We ran PBEsol on V substituting for Ru (site 1 of 2) in PbSnRu2O6 in R3 (1 in 6) and found that its DOS within ~0.4 eV of EF is 0.594 states/eV per atom, its spin polarisation near the Fermi level is -6.75 %, its total spin magnetic moment of the cell is 1.055 μB and its maximum atom-resolved spin moment is 0.390 μB.

When Ag2GeSbS4 in Pmn21 is calculated with PET-OMAD-S (machine-learned potential) (remark: without LO-TO splitting), the top zone-centre optical mode is 306 cm⁻¹.

We ran HSE06 on Pt substituting for Al (next to 6 Al and 8 Ru) in Ru2Al3 in I4/mmm (1 in 15) and found that its DOS within ~0.4 eV of EF is 0.135 states/eV per atom.

When Sc8AlInSe2S4 in C2/m is calculated with r2SCAN+SOC (remark: doubtful: it includes the strain energy of another functional's geometry), the ΔHf is -1.56 eV atom⁻¹.

When a BaWN3(010) slab in C2/m (7.7 Å thin film) is calculated with r2SCAN, the EA is 1.74 eV.

When ScAgF4 in P21/c is calculated with PBEsol, the separation of the closest pair of atoms is 1.975 Å.

We ran MACE-MPA-0 (machine-learned potential) on a Nb3W4Mo(110) slab in P4mm (9.0 Å thin film) and found that its specific surface energy is 2.69 J m-2.

We ran r2SCAN on I substituting for S (site 4 of 6) in a sheet of Sb3AsS6 (1 in 18) (remark: doubtful: it relaxed to a cell whose proportions differ from the given one's by over 8%) and found that its vacuum work function is 4.52 eV.

When a RhCo(101) slab in P4/mmm (10.5 Å thin film) is calculated with HSE06 (remark: doubtful: the run may have ended in a false, metastable or unconverged electronic or spin state), the magnetic moment per atom is 1.64 μB/atom.

We ran TM on HgGa4P4Se in R3m and found that its harmonic average of the effective mass of holes over crystal directions is 0.289 m_e.

We ran SevenNet-l3i5 (machine-learned potential) on AuBiOS in Cmme and found that its mean atomic volume is 18.5 Å³ per atom.

We ran PBEsol on substitutional La on the Ba site in BaPdNiZn in R3m (substitution level 1/8) and found that its DOS within ~0.4 eV of EF is 0.544 states/eV per atom.

When a Nb2MnPd(110) slab in P4/mmm (8.1 Å thin film) is calculated with PBEsol, the specific surface energy is 2.33 J m-2.

We ran r2SCAN on In2TeS in Pmn21 (remark: doubtful: it relaxed to a cell whose proportions differ from the given one's by over 8%) and found that its ΔHf is -0.53 eV atom⁻¹.

When Hf5ZrN6 in P-6 is calculated with r2SCAN, the ΔHf is -1.72 eV atom⁻¹.

We ran HSE06 on Na6H2Cl3F in Cm and found that its density is 2.000 g/cm3, its average nearest-neighbor distance ⟨dNN⟩ is 2.493 Å, its lattice parameter a is 19.18 Å, its lattice parameter b is 3.697 Å, its c lattice constant is 6.589 Å and its interaxial angle β in the conventional cell is 109.4 deg.

When Hf5In2 in C2/m is calculated with PBEsol, the mean atomic volume is 21.4 Å³ per atom.

When Ru2RhCoAl4 in R3m is calculated with HSE06, the calculated energy band gap is 0.00 eV.

When substitutional S on the N site in CaPdBN in P4/nmm (substitution level 1/8) is calculated with r2SCAN, the calculated energy gap between occupied and unoccupied states is 0.000 eV.

We ran r2SCAN on the (010) surface of Ta2WMo2 in Fmm2 (4.6 Å film) and found that its DOS within ~0.2 eV of EF is 1.116 states/eV per atom.

When the (001) surface of NpB12 in Fm-3m (3.7 Å film) is calculated with PBEsol, the specific surface energy is 4.03 J m-2.

When Be2GeSiP4 in I-4 is calculated with OFR2, the harmonic average of the effective mass of holes over crystal directions is 0.288 m_e.

We ran r2SCAN on substitutional P on the S site (next to 1 Mg and 3 Zn) in MgZn3S2Te2 in Pm (substitution level 1/8) and found that its lattice parameter a is 6.703 Å, its lattice parameter b is 3.999 Å, its c lattice constant is 7.363 Å, its average distance from the impurity site to the 4 nearest atoms is 2.337 Å and its volume change per atom is -0.232 %.

When Zr3Cr2N5 in C2/m is calculated with PET-OMat-S (machine-learned potential) (remark: without LO-TO splitting), the top zone-centre optical mode is 571 cm⁻¹.

We ran r2SCAN+SOC on a Ta3Mo(010) slab in Immm (6.9 Å thin film) and found that its vacuum work function is 4.84 eV.

We ran LAK on a neutral Al-site vacancy in Al2BAs3 in I-4m2 (30-atom supercell) and found that its total spin magnetic moment of the cell is 1 μB and its maximum atom-resolved spin moment is 0.170 μB.

When a SrMgTiPt2(100) slab in I-4m2 (4.3 Å thin film) is calculated with HSE06, the vacuum work function is 3.10 eV.

When Ti5In2Sn in I4/mmm is calculated with r2SCAN, the ΔHf is -0.30 eV atom⁻¹.

We ran HSE06 on the (100) surface of RhNi in I41/amd (3.6 Å film) (remark: doubtful: it includes the strain energy of another functional's geometry) and found that its specific surface energy is 1.35 J m-2.

When substitutional Ru on the Bi site (6-fold site) in BiO2 in P-1 (substitution level 1/12) is calculated with rMS-RPBEl, the total spin magnetic moment of the cell is 3.003 μB and the maximum atom-resolved spin moment is 1.863 μB.

When substitutional Hf on the Ti site in TiWAl6 in C2/m (substitution level 1/6) is calculated with r2SCAN, the energy of substitution is 0.30 eV.

When an YNiAl3(010) slab in Pnma (6.0 Å thin film) is calculated with MACE-MPA-0 (machine-learned potential), the specific surface energy is 1.35 J m-2.